Computed values

crystal, symmetry, functional, energy of mixing from SnSi3 and SnGe3 in the R3m structure [meV/atom]
ordered Sn0.25Si0.5Ge0.25, "Cm, No. 8", LDA, 12.26